We ran PBEsol on HSE06 geometries on Fe on Sn's site in rutile SnO2 (P42/mnm) (charge +1, spin 3/2, about D2h symmetry, nucleus: Sn with 6 O at 2.06 to 2.08 Å, 5.74 Å from the atom with the most spin, mean of 8 alike) (remark: the ground state is unsure; the isotropic part lacks core polarization) and found that its isotropic ¹¹⁹Sn hyperfine coupling a is -0.53 MHz and its axial ¹¹⁹Sn hyperfine coupling b (A∥ = a + 2b) is -0.12 MHz.